Simulation summary

Task: estimate the HSE06 hybrid DFT result for the hafnium–zirconium complex (Hf_Al–Zr_Al) in corundum (Al2O3) (charge -1, spin 1/2, about C1 symmetry, nucleus: O with 3 Al at 1.83 to 2.12 Å and 1 Hf at 2.12 Å, 3.29 Å from the atom with the most spin).
Answer: principal ¹⁷O hyperfine value (smallest in size) -1.00 MHz, principal ¹⁷O hyperfine value (middle in size) -1.48 MHz, principal ¹⁷O hyperfine value (largest in size) -13.3 MHz and core-polarization part of the isotropic ¹⁷O hyperfine coupling 2.38 MHz

Q: What does r2SCAN on HSE06 geometries give for the germanium–sulfur complex (Ge_Si–S_O) in alpha-quartz SiO2 (charge -1, spin 1/2, about C1 symmetry, nucleus: S with 1 Si at 2.03 Å and 1 Ge at 2.39 Å, part of the defect, 2.39 Å from the atom with the most spin) (remark: a lower, rearranged state exists)?
A: The quadrupole coupling eQVzz/h of ³³S is 19.7 MHz and the net spin on the atom (in its Voronoi cell) is 0.307 electrons.

Q: What does r2SCAN meta-GGA give for an O atom (bonded to 2 Ga and 1 Zn; 3.69 Å from the defect) at an O vacancy (charge +2; the missing O was bonded to 2 Ga and 1 Zn; nearest metals Ga at 2.0 Å, Ga at 2.1 Å, Zn at 2.5 Å, Ga at 3.3 Å and Ga at 3.4 Å) in amorphous Ga-Zn oxide (Ga:Zn = 1:1) (remark: such values missed their lab check; a learned potential made the glass)?
A: The quadrupole coupling C_Q of ¹⁷O is 4.91 MHz and the field-gradient asymmetry η is 0.42.

Task: estimate the r2SCAN meta-GGA result for an O atom (neighbours Zn at 1.89 Å (which has 3 O), Zn at 1.96 Å (4 O), Zn at 2.00 Å (4 O), Zn at 2.04 Å (4 O); 2.74 Å from the defect) at an O vacancy (charge +2; the missing O was bonded to 1 In and 3 Zn; nearest metals Zn at 2.0 Å, Zn at 2.5 Å, In at 2.5 Å, Zn at 2.9 Å and Zn at 3.2 Å) in InGaZnO4 in a low-density amorphous state at 4.75 g/cm³ (remark: such values missed their lab check; a learned potential made the glass).
Answer: quadrupole coupling C_Q of ¹⁷O 2.31 MHz and field-gradient asymmetry η 0.48

Task: estimate the HSE06 on r2SCAN geometries result for an O atom (bonded to 2 In, 1 Ga and 1 Zn; 2.40 Å from the defect) at an O vacancy holding two H (charge +2; as one H on metal and a hydroxyl; the missing O was bonded to 1 In, 1 Ga and 2 Zn; nearest metals Zn at 2.0 Å, Zn at 2.0 Å, In at 2.2 Å, Ga at 2.4 Å and Zn at 3.4 Å) in amorphous In-Ga-Zn oxide (In:Ga:Zn = 1:1:2) (remark: such values missed their lab check; a learned potential made the glass).
Answer: quadrupole coupling C_Q of ¹⁷O 4.16 MHz

Task: estimate the HSE06 on r2SCAN geometries result for Ta-doped InGaZnO4 (R3m, 11.1% of Zn sites substituted, 1.4×10²¹ cm⁻³) (crystalline, Ga and Zn in distinct layers, ordered neutral dopants, lattice constants fixed at pristine r2SCAN values, dopant site symmetry m, SOC neglected) (remark: this method missed its lab check; another form is close in energy, and other methods may prefer it).
Answer: Fermi level above the valence band edge 4.806 eV, rise of the absorption edge 1.817 eV, optical effective mass of the electrons 0.594 m_e and unscreened plasma energy 2.51 eV

Q: What does r2SCAN meta-GGA give for an O atom (neighbours Ga at 1.82 Å (which has 4 O), Ga at 2.00 Å (4 O), In at 2.16 Å (6 O), In at 2.31 Å (6 O); 2.33 Å from the defect) at an O vacancy holding one H (charge +1; as H on metal; the missing O was bonded to 1 In and 2 Ga; nearest metals Ga at 1.9 Å, In at 2.2 Å, Ga at 2.4 Å, Ga at 2.9 Å and Ga at 3.5 Å) in amorphous In-Ga mixed oxide with a molar In-to-Ga ratio of 1:1 (remark: not checked against measurements; a learned potential made the glass; without the cell's charged background, about 0.2 eV higher per unit of positive charge; with the core hole its sign may differ)?
A: The initial-state O 1s binding-energy shift (relative to its element's mean in the defect-free film) is 0.78 eV and the initial-state O 1s binding-energy shift (relative to the same atom without the defect) is 0.61 eV.

Task: estimate the r2SCAN+rVV10 result for the band of the Al-O stretch of OH bonded to Al (mixed with the bend of OH bonded to Al; 3 modes per cell) at the reacting site before the step O-H* + Hf(NMe2)4 → O-Hf(NMe2)3* + HNMe2 on AlN(10-10), with one OH on each top Al and one H on each top N (0.9 nm² cell).
Answer: harmonic wavenumber (intensity-weighted mean) 786 cm-1 and harmonic wavenumber with D in place of H 793 cm-1

Q: What does HSE06 ΔSCF give for an Al atom (bonded to 4 O at 1.69 to 1.95 Å; 3.2 Å from the defect's centre; 0.3 Å into the amorphous InGaZn4O7 from the interface) at an O vacancy (charge 0; 1.0 Å into the amorphous InGaZn4O7 from the interface) in a stack of a-Al2O3-coated a-InGaZn4O7 (remark: atoms' shifts narrowly missed their lab check; one small model of the interface; includes a wider rearrangement of the stack; atoms move off their sites; the frozen core made Al's shifts 12% off in test molecules; includes this model's interface dipole)?
A: The core-level Al 2p binding-energy shift (relative to the mean line inside the amorphous Al2O3 without the defect) is 0.24 eV.

Task: estimate the r2SCAN ΔSCF on r2SCAN+rVV10 geometries result for a C atom (bonded to N and 3 C) of intact adsorbed tBuNH2 on bare Cu(111) (coverage 1.14 per nm²) (remark: not checked against measurements; the hole is probably overscreened in this small cell).
Answer: core-level C 1s binding-energy shift (relative to C bonded to N and 3 C in gaseous tBuNH2, after adding the adsorbate-free surface's work function) -0.10 eV and final-state (screening) part of the C 1s shift (relative to C bonded to N and 3 C in gaseous tBuNH2, after adding the adsorbate-free surface's work function) -1.89 eV

Q: What does LC-ωPBE-D3(BJ)/SMD//B3LYP-D4 give for the aqueous cleavage of the Si-N bond of SiCl(OH)2-NHSiH3 (a cluster model of nitride with leftover Cl) by HF with HCl (microsolvated by 3 additional H2O, c(preassociated etchant) = 1 mol/L, associative path) (remark: this method missed its lab check; the change with temperature is unreliable; ωB97M-V's Si-N barriers are far below those from measured etch rates)?
A: The log10 of the Eyring rate per bond in s⁻¹ (80 °C, 1 mol/L of preassociated etchant) is 4.8.

Q: What does HSE06 hybrid DFT give for the germanium–manganese complex (Ge_Ga–Mn_Ga) in hexagonal GaN (charge +1, spin 2, about C1 symmetry, nucleus: Ga with 4 N at 1.93 to 1.98 Å, 3.18 Å from the atom with the most spin) (remark: the isotropic part lacks core polarization)?
A: The isotropic ⁶⁹Ga hyperfine coupling a is 17.2 MHz and the axial ⁶⁹Ga hyperfine coupling b (A∥ = a + 2b) is 0.93 MHz.

Task: estimate the r2SCAN molecular dynamics result for the P primary knock-on atom (PKA) in GaP [F-43m, No. 216] (single 39.1 eV recoil along [0.32 -0.48 1] in a 144-atom cell at 0 K, 4-fold Ga coordination, launched 26° from the vector to a bonded neighbour, initial line of flight passing 1.0 Å from the Ga atom 2.1 Å ahead) (remark: may be off, as a trajectory didn't conserve energy well).
Answer: potential energy over the perfect crystal's (at 3.63 fs) 2.83 eV, potential energy over the perfect crystal's (at 5.15 fs) 6.40 eV, potential energy over the perfect crystal's (at 7.63 fs) 14.50 eV, potential energy over the perfect crystal's (at 11.66 fs) 13.49 eV, potential energy over the perfect crystal's (at 17.68 fs) 7.46 eV and potential energy over the perfect crystal's (at 25.81 fs) 12.17 eV

Q: What does HSE06 hybrid DFT give for manganese at the silicon position in sinoite (Si2N2O) (net magnetization 2 μB (q = +1), 3 μB (q = 0)) (remark: such values missed their lab check)?
A: The relaxation energy (charge +1, from the geometry of charge 0) is 0.95 eV, the Huang Rhys factor (charge +1, from the geometry of charge 0) is 17, the effective phonon energy (charge +1, along the +1/0 configuration coordinate) is 46 meV, the relaxation energy (charge 0, from the geometry of charge +1) is 1.02 eV, the Huang Rhys factor (charge 0, from the geometry of charge +1) is 18 and the effective phonon energy (charge 0, along the +1/0 configuration coordinate) is 47 meV.

Task: estimate the r2SCAN meta-GGA result for an extra Rh atom in borophosphosilicate glass at a 3:2:14 ratio of B to P to Si (averaged over the lowest-energy site in each cell) (remark: not checked against measurements; the glass is a bond-switching model).
Answer: transition level above valence band (+2/+1) 0.60 eV, transition level above valence band (+1/0) 3.22 eV and transition level above valence band (0/-1) 3.68 eV

Q: What does RPBE give for a single Bi adatom on Rh(111) (remark: the same calculation in r2SCAN+rVV10 missed its lab check on metal adatoms)?
A: The adsorption energy from the free atom (negative if bound) is -3.630 eV.

Q: What does G0W0@ωB97X-D3(BJ)//ωB97X-D3(BJ) give for gaseous SiMe2(OtBu) (name: (tert-butoxo)dimethylsilicon) (remark: not checked against measurements)?
A: The binding energy of occupied level 13 (counted from the highest, with levels of like energy grouped) is 14.8 eV, the binding energy of occupied level 14 (counted from the highest, with levels of like energy grouped) is 15.6 eV, the binding energy of occupied level 15 (counted from the highest, with levels of like energy grouped) is 16.5 eV, the binding energy of occupied level 16 (counted from the highest, with levels of like energy grouped) is 19.0 eV, the binding energy of occupied level 17 (counted from the highest, with levels of like energy grouped) is 22.0 eV and the binding energy of occupied level 18 (counted from the highest, with levels of like energy grouped) is 22.5 eV.

Task: estimate the r2SCAN meta-GGA result for Si on C's site near the interface of nitrided SiO2 on the polar faces of 4H-SiC (5.8 Å into the 4H-SiC from interface 2, the C face, (000-1), of 4H-SiC against nitrided SiO2, at a site bonded to 4 Si) (remark: one site in one model; the same calculation in HSE06 missed its lab check).
Answer: transition level above valence band of 4H-SiC (+1/0) 0.11 eV

Q: What does r2SCAN+rVV10 on rescaled r2SCAN geometries give for interstitial Cl in ZrSi2 [Cmcm] (Cl takes a site of Si and pushes that atom out, under 1 bar of Cl2, if no compound forms) (remark: not checked against measurements)?
A: The log10 of the solubility in Cl atoms per host atom (100 °C) is -54.8, the log10 of the solubility in Cl atoms per host atom (400 °C) is -32.3 and the log10 of the solubility in Cl atoms per host atom (800 °C) is -21.7.

Q: What does a mean-field microkinetic model on optB88-vdW//rev-vdW-DF2 (worse than guessing on published processes) give for thermal ALD of PtSi on Si-terminated PtSi(011) (b < a < c setting) using Pt(CH2CHCH2)2 followed by SiH3Cl (doses: 10 Pa for 2 s then 100 Pa for 10 s, with 5 s purges) (remark: this model missed its lab check; growth from the precursor alone may be false; the model has no sink for the precursor's carbon, so any that stays limits growth; no sign that the precursor is stable; some by-products' volatility is assumed; saturation is unsure, as dense layers rebuild the surface)?
A: The highest temperature of the ALD window (scanned from 50 to 400 °C) is 250 °C.

Q: What does r2SCAN+rVV10 give for a two-layer MoSSe stack with atomic planes Se, Mo, S, S, Mo, Se from bottom to top, under interlayer sliding from AbA BcB into AbA CaC stacking (P = 2 GPa along the layer normal, ABC notation starting at the bottom, uppercase for anion sites) (remark: not checked against measurements)?
A: The peak interlayer shear stress is 815 MPa, the 2D elastic constant C11 of one layer is 132.2 N/m and the 2D elastic constant C12 of one layer is 31.5 N/m.

Task: estimate the r2SCAN+rVV10 result for ZB AlN containing 12.5% beryllium and 12.5% tin (cation basis) (0 GPa, Al36Be6Sn6N48 quasirandom supercell, single configuration) (remark: not checked against measurements).
Answer: lattice constant a 4.392 Å

Task: estimate the r2SCAN meta-GGA result for an O atom (bonded to 2 In and 1 Zn; 2.82 Å from the defect) at interstitial H (charge -1; as H on metal; nearest metals Zn at 1.7 Å, In at 2.0 Å, Zn at 2.5 Å, In at 3.1 Å and In at 3.3 Å) in amorphous In-Zn oxide (In:Zn = 2:1) (remark: not checked against measurements; a learned potential made the glass; usually not the lowest form at this charge; includes a lasting rearrangement of the glass; without the cell's charged background, about 0.2 eV higher per unit of positive charge; with the core hole its sign may differ).
Answer: initial-state O 1s binding-energy shift (relative to its element's mean in the defect-free film) -0.65 eV and initial-state O 1s binding-energy shift (relative to the same atom without the defect) 0.04 eV

Q: What does r2SCAN meta-GGA give for an O atom (bonded to 3 Ga; 1.94 Å from the defect) at interstitial H (charge +1; as a hydroxyl; nearest metals Ga at 2.3 Å, Ga at 2.4 Å, Ga at 2.7 Å, Ga at 2.7 Å and Ga at 3.0 Å) in a-Ga2O3 (remark: not checked against measurements; a learned potential made the glass; without the cell's charged background, about 0.2 eV higher per unit of positive charge; with the core hole its sign may differ)?
A: The initial-state O 1s binding-energy shift (relative to its element's mean in the defect-free film) is 0.15 eV and the initial-state O 1s binding-energy shift (relative to the same atom without the defect) is 0.23 eV.